Computed values

At the DFT-LDA level, Sc2AlInN4 (P2/m) (remark: doubtful: it includes the strain energy of another functional's geometry) shows an energy of mixing from Sc3InN4 and Al3InN4 in the R-3m structure of 50.88 meV/atom.
According to r²SCAN+D3(BJ)-ATM, orthorhombic Ru₂Pt(001) (Immm) (t_film = 12.4 Å) has a work function of 4.29 eV.
According to SevenNet-l3i5 (machine-learned potential), rhombohedral Cd₅SeTe₄ (R3m) (remark: without LO-TO splitting) has a top optical phonon of 167 cm⁻¹.
According to MACE-MPA-0+D3(BJ) (machine-learned potential), monoclinic SnGe₂S₆ (C2) has an elastic Debye temperature of 235.2 K.